Task: estimate the HSE result for a (100) surface slab of Pd<sub>4</sub>Au<sub>5</sub> (about 8 Å thick ({110} on the underlying cubic axes), with Cu for the outermost Au).
Answer: average DOS within approximately ±0.2 eV of the Fermi level 0.363 states/eV per atom

Task: estimate the GGA-PBEsol result for In<sub>2</sub>GaTe<sub>3</sub> (100) (C2/m, #12) (19.2 Å film).
Answer: average DOS within approximately ±0.2 eV of the Fermi level 0.431 states/eV per atom

Q: What does r²SCAN give for Ba<sub>2</sub>SrAg (R3m, #160)?
A: The average DOS within approximately ±0.2 eV of the Fermi level is 1.212 states/eV per atom and the ⟨v<sub>F</sub>⟩ is 2.227 10⁵ m/s.

Q: What does HSE give for the (001) surface of Mg6Sn5Bi (Immm) (14.5 Å film) (remark: doubtful: the cells may differ in a second way, such as a distortion that only some of them made, so their differences needn't come from the stated change)?
A: The average DOS within approximately ±0.2 eV of the Fermi level is 0.361 states/eV per atom.

Q: What does SCAN+rVV10 give for Ti<sub>2</sub>CO (110) (I4<sub>1</sub>/amd, #141) (9.0 Å film)?
A: The average DOS within approximately ±0.2 eV of the Fermi level is 0.365 states/eV per atom.

Q: What does HSE give for V5W4Ru (P4/mmm)?
A: The average DOS within approximately ±0.2 eV of the Fermi level is 0.451 states/eV per atom.

Q: What does GGA-PBEsol give for RhAuGa<sub>3</sub> (C2/m, #12)?
A: The average DOS within approximately ±0.2 eV of the Fermi level is 0.358 states/eV per atom, the arithmetic mean of the Voigt and Reuss shear moduli is 32.02 GPa, the polycrystalline Young's modulus (Hill) is 87.78 GPa, the VRH Poisson's ratio is 0.371, the longitudinal wave velocity of the polycrystalline aggregate is 3.900 km s⁻¹ and the transverse sound velocity v<sub>t</sub> of the polycrystalline aggregate is 1.768 km s⁻¹.

Q: What does HSE give for a (11-20) surface slab of AgZnGa (about 9 Å thick, with Li for the outermost Ag)?
A: The average DOS within approximately ±0.2 eV of the Fermi level is 0.263 states/eV per atom.

Q: What does HSE give for ZrAuCu (11-20) (P-6m2, #187) (11.2 Å film)?
A: The average DOS within approximately ±0.2 eV of the Fermi level is 0.653 states/eV per atom.

Q: What does HSE give for the (001) surface of Y4RhNi (C2/c) (5.0 Å film)?
A: The average DOS within approximately ±0.2 eV of the Fermi level is 0.691 states/eV per atom.

Task: estimate the vdW-DF result for SrPdAgAs<sub>2</sub> (100) (P4/nmm, #129) (6.6 Å film).
Answer: average DOS within approximately ±0.2 eV of the Fermi level 0.710 states/eV per atom

Task: estimate the HSEsol+SOC result for the (101) surface of TiTa4Nb5 (P4/mmm) (9.6 Å film) (remark: doubtful).
Answer: average DOS within approximately ±0.2 eV of the Fermi level 0.871 states/eV per atom

Q: What does r2SCAN+SOC give for LiPdH (P4/mmm, #123)?
A: The average DOS within approximately ±0.2 eV of the Fermi level is 0.137 states/eV per atom.

Task: estimate the r²SCAN result for a 2D sheet of Bi2Te3-type indium(III) telluride (1 layer).
Answer: average DOS within approximately ±0.2 eV of the Fermi level 0.326 states/eV per atom

Q: What does HSEsol give for Ti<sub>4</sub>SbN<sub>2</sub>S (11-20) (P-6m2, #187) (7.9 Å film)?
A: The average DOS within approximately ±0.2 eV of the Fermi level is 0.332 states/eV per atom.

Q: What does LDA (VWN) give for Ni<sub>2</sub>CuIn (I4/mmm, #139)?
A: The average DOS within approximately ±0.2 eV of the Fermi level is 0.365 states/eV per atom and the ⟨v<sub>F</sub>⟩ is 6.647 10⁵ m/s.

Q: What does r²SCAN give for RhNi<sub>3</sub> (10-10) (P6<sub>3</sub>/mmc, #194) (8.8 Å film)?
A: The average DOS within approximately ±0.2 eV of the Fermi level is 1.243 states/eV per atom, the spin polarization near the Fermi level is -76.32 % and the maximum local spin moment is 1.027 μB.

Task: estimate the rVV10 result for a sheet of Co2AsTe2 (P63/mmc) (4 layers).
Answer: average DOS within approximately ±0.2 eV of the Fermi level 0.564 states/eV per atom

Q: What does SCAN+rVV10 give for HfTaSi (100) (P4/nmm, #129) (9.5 Å film)?
A: The average DOS within approximately ±0.2 eV of the Fermi level is 0.760 states/eV per atom.

Task: estimate the v2-sregTM result for Sc<sub>5</sub>Pd<sub>4</sub>Al (101) (P4/mmm, #123) (9.7 Å film).
Answer: average DOS within approximately ±0.2 eV of the Fermi level 0.785 states/eV per atom

Task: estimate the HSE result for Ti<sub>2</sub>CoGa (110) (P4/mmm, #123) (3.9 Å film).
Answer: average DOS within approximately ±0.2 eV of the Fermi level 0.520 states/eV per atom

Task: estimate the GGA-PBEsol result for CrIr (110) (P4/mmm, #123) (16.8 Å film) (remark: doubtful: the cells may be in different spin or electronic states, so their differences needn't come from the stated change).
Answer: average DOS within approximately ±0.2 eV of the Fermi level 1.216 states/eV per atom

Q: What does GGA-PBEsol give for Sc5GeTe4 (I4/m)?
A: The average DOS within approximately ±0.2 eV of the Fermi level is 0.617 states/eV per atom, the arithmetic mean of the Voigt and Reuss shear moduli is 37.51 GPa, the polycrystalline Young's modulus (Hill) is 95.47 GPa, the C<sub>11</sub> is 138.2 GPa, the C<sub>12</sub> is 41.36 GPa and the C<sub>13</sub> is 23.22 GPa.

Q: What does v2-sregTM give for Sr<sub>2</sub>AgGa (P4/mmm, #123)?
A: The average DOS within approximately ±0.2 eV of the Fermi level is 0.740 states/eV per atom.